DFT results

r²SCAN run on InAu₃Sb (#63) finished: 400–700 nm absorption cross section per volume of a sphere in water in the small-particle limit = 18 μm²/μm³, 700–1350 nm absorption cross section per volume of a sphere in water in the small-particle limit = 4.5 μm²/μm³
r²SCAN run on V3ZnN (Cmcm) finished: 400–700 nm absorption cross section per volume of a sphere in water in the small-particle limit = 12 μm²/μm³, 700–1350 nm absorption cross section per volume of a sphere in water in the small-particle limit = 4.2 μm²/μm³
r²SCAN run on Y4Pd5Pt (C2/m) finished: 400–700 nm absorption cross section per volume of a sphere in water in the small-particle limit = 19 μm²/μm³, 700–1350 nm absorption cross section per volume of a sphere in water in the small-particle limit = 6.1 μm²/μm³
r²SCAN run on InGd₂ (#194) finished: 400–700 nm absorption cross section per volume of a sphere in water in the small-particle limit = 18 μm²/μm³, 700–1350 nm absorption cross section per volume of a sphere in water in the small-particle limit = 6.0 μm²/μm³
r²SCAN run on Au₂CuHf (#59) finished: 400–700 nm absorption cross section per volume of a sphere in water in the small-particle limit = 19 μm²/μm³, 700–1350 nm absorption cross section per volume of a sphere in water in the small-particle limit = 5.5 μm²/μm³
r²SCAN run on AuLaSrGe (#216) finished: 400–700 nm absorption cross section per volume of a sphere in water in the small-particle limit = 20 μm²/μm³, 700–1350 nm absorption cross section per volume of a sphere in water in the small-particle limit = 5.7 μm²/μm³
r²SCAN run on DyOsB2 (Pnma) finished: 400–700 nm absorption cross section per volume of a sphere in water in the small-particle limit = 12 μm²/μm³, 700–1350 nm absorption cross section per volume of a sphere in water in the small-particle limit = 4.6 μm²/μm³
r²SCAN run on BiPd₂La (#59) finished: 400–700 nm absorption cross section per volume of a sphere in water in the small-particle limit = 17 μm²/μm³, 700–1350 nm absorption cross section per volume of a sphere in water in the small-particle limit = 5.5 μm²/μm³
r²SCAN+rVV10 run on La6CSe5 (C2/m) finished: 400–700 nm absorption cross section per volume of a sphere in water in the small-particle limit = 13 μm²/μm³, 700–1350 nm absorption cross section per volume of a sphere in water in the small-particle limit = 26 μm²/μm³
r²SCAN run on ZnRhRuTi (#99) finished: 400–700 nm absorption cross section per volume of a sphere in water in the small-particle limit = 9.0 μm²/μm³, 700–1350 nm absorption cross section per volume of a sphere in water in the small-particle limit = 5.3 μm²/μm³
r²SCAN run on ZnCuNiNb (#216) finished: 400–700 nm absorption cross section per volume of a sphere in water in the small-particle limit = 12 μm²/μm³, 700–1350 nm absorption cross section per volume of a sphere in water in the small-particle limit = 4.7 μm²/μm³
r²SCAN run on RuH (Fm-3m) finished: 400–700 nm absorption cross section per volume of a sphere in water in the small-particle limit = 14 μm²/μm³, 700–1350 nm absorption cross section per volume of a sphere in water in the small-particle limit = 2.7 μm²/μm³
r²SCAN run on TiP₂ (#62) finished: 400–700 nm absorption cross section per volume of a sphere in water in the small-particle limit = 7.1 μm²/μm³, 700–1350 nm absorption cross section per volume of a sphere in water in the small-particle limit = 3.3 μm²/μm³
r²SCAN run on AlAuNiTi (#216) finished: 400–700 nm absorption cross section per volume of a sphere in water in the small-particle limit = 11 μm²/μm³, 700–1350 nm absorption cross section per volume of a sphere in water in the small-particle limit = 8.0 μm²/μm³
r²SCAN run on Pd₂NiTe₄ (#12) finished: 400–700 nm absorption cross section per volume of a sphere in water in the small-particle limit = 22 μm²/μm³, 700–1350 nm absorption cross section per volume of a sphere in water in the small-particle limit = 3.4 μm²/μm³
r²SCAN run on Fe3Co (R-3m) finished: 400–700 nm absorption cross section per volume of a sphere in water in the small-particle limit = 14 μm²/μm³, 700–1350 nm absorption cross section per volume of a sphere in water in the small-particle limit = 5.8 μm²/μm³
r²SCAN run on CuAuSb (F-43m) finished: 400–700 nm absorption cross section per volume of a sphere in water in the small-particle limit = 11 μm²/μm³, 700–1350 nm absorption cross section per volume of a sphere in water in the small-particle limit = 5.1 μm²/μm³
r²SCAN run on Bi₂Ni₂Ba (#12) finished: 400–700 nm absorption cross section per volume of a sphere in water in the small-particle limit = 19 μm²/μm³, 700–1350 nm absorption cross section per volume of a sphere in water in the small-particle limit = 8.1 μm²/μm³
r²SCAN run on Pd₄La₃Si₂ (#12) finished: 400–700 nm absorption cross section per volume of a sphere in water in the small-particle limit = 21 μm²/μm³, 700–1350 nm absorption cross section per volume of a sphere in water in the small-particle limit = 5.7 μm²/μm³
r²SCAN run on Pd₂Ni₄Sc₂B (#123) finished: 400–700 nm absorption cross section per volume of a sphere in water in the small-particle limit = 14 μm²/μm³, 700–1350 nm absorption cross section per volume of a sphere in water in the small-particle limit = 2.9 μm²/μm³
r²SCAN run on Ga₅Ir₂Sr₅ (#12) finished: 400–700 nm absorption cross section per volume of a sphere in water in the small-particle limit = 29 μm²/μm³, 700–1350 nm absorption cross section per volume of a sphere in water in the small-particle limit = 7.5 μm²/μm³
r²SCAN run on SnAl₅CaBa₄ (#187) finished: 400–700 nm absorption cross section per volume of a sphere in water in the small-particle limit = 16 μm²/μm³, 700–1350 nm absorption cross section per volume of a sphere in water in the small-particle limit = 4.4 μm²/μm³
r²SCAN run on Hf4NiC2 (Cmcm) finished: 400–700 nm absorption cross section per volume of a sphere in water in the small-particle limit = 18 μm²/μm³, 700–1350 nm absorption cross section per volume of a sphere in water in the small-particle limit = 6.0 μm²/μm³
r²SCAN+rVV10 run on AuBa₂Se (#63) finished: 400–700 nm absorption cross section per volume of a sphere in water in the small-particle limit = 10 μm²/μm³, 700–1350 nm absorption cross section per volume of a sphere in water in the small-particle limit = 18 μm²/μm³